{"formula": "WSnS4", "sg": "P3m1, no. 156", "xc": "LDA", "density of states within about 0.2 eV of the Fermi energy [states/eV per atom]": 0.226}